| crystal | case | functional | remark | result |
|---|---|---|---|---|
| reaction SiH(SiH₃)₂-SiH₃ + OH⁻ (Si-Si cleavage, aqueous, Si cluster model) | associative attack at 1 molar etchant, with 4 more water molecules included explicitly | DLPNO-CCSD(T)/CBS//B3LYP-D4 plus ωB97M-V/SMD solvation | this method missed its lab check | Gibbs energy of the product complex relative to the separated reactants (25 °C) -57.4 kJ/mol |
| F at the Σ13 (431)[-111] symmetric tilt grain boundary in fcc Cu | solute concentration at the boundary of 1 atom/0.98 nm² | DFT (r2SCAN) | not checked against measurements | free-surface segregation energy from a substitutional site in bulk Cu (negative if bound) (solute left where the cleavage finds it) -2.72 eV |
| clean GaN (10-10) | reaction SiH4(g) → SiH3* + H* (dissociative adsorption; SiH3 goes to the N atom and H to the Ga atom) at two top atoms that face each other across a trough (bare Ga and bare N), cell cross-section 1.32 nm² parallel to the surface | rev-vdW-DF2//r2SCAN+rVV10 | not checked against measurements | adsorption energy before reaction (negative if bound) -0.41 eV; reaction energy (from the separated reactants to the product) -1.61 eV |
| β-Si₃N₄(0001) with 6.0 OH and 6.0 NH per nm², after adsorbing 1.3 HCl per nm² | simulation cell with a 1.50 nm² cross-section parallel to the surface | r2SCAN+rVV10 | a rebuilt layer, which a real surface needn't reach; the starting surface has a lower form | number of broken back bonds in the cell 2 |